YInN2 (R-3m, #166) by LAK => conduction-band effective mass 0.20 m0
Ga2AlAs3 (P3m1, #156) by DFT-r2SCAN => conduction-band effective mass 0.11 m0
Sn4Se5S3 (Cm) by DFT-PBE => conduction-band effective mass 0.34 m0
Zn2InGa3O8 (R-3m, #166) by DFT-PBE => conduction-band effective mass 0.22 m0
half-Heusler TaFeSb by DFT-PBE => conduction-band effective mass 0.35 m0
Pb2GeSe3 (P3m1), P3m1 order with 33% unlike pairs by DFT-PBE (remark: doubtful: the cells may differ in a second way, such as a distortion that only some of them made, so their differences needn't come from the stated change) => conduction-band effective mass 0.16 m0
TiSiO4 (P2, #3), ε_biax = +1% in the (010) plane by DFT (LDA) (remark: doubtful) => conduction-band effective mass 6.05 m0
tetragonal spinel LiZnNbO4, uniaxial ε_[001] = +1.6%, ε⊥ = 0 by vdW-DF-cx => conduction-band effective mass 0.94 m0
In2GaAl2N5 (R3m, #160) by rVV10 => conduction-band effective mass 0.11 m0
GeSiO4 (P21/c), +2.25% uniaxial strain along [001], other dimensions held by DFT-PBEsol => conduction-band effective mass 0.34 m0
cubic perovskite CaHfO3 by DFT-r2SCAN => conduction-band effective mass 0.51 m0
H2TaNbO6 (R3, #146) by PBE+D3(BJ) => conduction-band effective mass 0.78 m0
ZrSnS2Se2 (P3m1, #156), +1% [1-100] uniaxial strain by DFT (LDA) (remark: doubtful: the gap is so narrow that the bands may be inverted) => conduction-band effective mass 0.38 m0
LuH3O3 (P63) by DFT-PBEsol => conduction-band effective mass 0.47 m0
NaNbSeS (P-6m2, #187), uniaxial ε_[0001] = -2.25%, ε⊥ = 0 by PBE+rVV10L => conduction-band effective mass 0.53 m0
ordered HfSe1.5S0.5, 2D form, uniaxial Δa/a0 = +1.6% at fixed transverse dimensions, with a the shortest lattice vector by DFT-PBE => conduction-band effective mass 0.35 m0
Ga4TeSe3 (P3m1), at 4 GPa by PBEsol+D3(BJ) => conduction-band effective mass 0.28 m0
ZrPtS2Se2, sheet, +4.5% uniaxial strain along a shortest lattice vector by WC => conduction-band effective mass 0.42 m0
SnCSi2O8 (C2, #5), under an applied pressure of 4 GPa by DFT (LDA) => conduction-band effective mass 0.60 m0
InGaAl2Sb4 (Pm, #6) by PBE+D4 (remark: doubtful: the gap is so narrow that the bands may be inverted) => conduction-band effective mass 0.05 m0
Sr2ZrSnO6 (P4/mbm, #127) by DFT-PBE => conduction-band effective mass 0.38 m0
La2YLuO6 (P3m1, #156), ε_biax = -1.5% in the (0001) plane by DFT-PBE (remark: doubtful) => conduction-band effective mass 1.19 m0
Li3Te4TaO12 (P1) by DFT-PBE => conduction-band effective mass 1.54 m0
Y3Au3Sb4 (I-43d, #220) by DFT-PBEsol => conduction-band effective mass 0.25 m0